First-principles data

Q: What does DFT-r2SCAN give for Ta2GeSi3 in P4/nmm?
A: The density of states within about 0.4 eV of the Fermi energy is 0.264 states/eV per atom.

Task: estimate the DFT (LDA) result for HfZr3CN3 in Pm-3m, no. 221.
Answer: lowest zone-center optical phonon frequency (negative if imaginary) 172.1 1/cm